First-principles data

Task: estimate the DFT (r2SCAN) result for rhombohedral potassium hexafluoroarsenate (R3̄, rhombohedral).
Answer: electron effective mass m* 0.93 m_e

Task: estimate the DFT (r2SCAN) result for orthorhombic KZnAlF₆ (Pnma, orthorhombic).
Answer: unsigned quadrupole coupling constant (QCC) of Zn 15.8 MHz, highest nuclear quadrupole resonance frequency of zinc 4.46 MHz, aluminum electric field gradient (V_zz) 1.34 ×10²¹ V/m², Al-site field-gradient asymmetry parameter 0.21, unsigned quadrupole coupling constant (QCC) of Al 4.76 MHz and highest nuclear quadrupole resonance frequency of aluminum 1.41 MHz

Task: estimate the r2SCAN+rVV10 result for rhombohedral CsYTeSe (R3m, rhombohedral).
Answer: computed VBM–CBM gap 1.80 eV

Task: estimate the DFT (r2SCAN) result for CaNi3B2 (P6/mmm).
Answer: minimum Ni–B interatomic distance 2.09 angstrom and minimum Ca–B interatomic distance 2.89 angstrom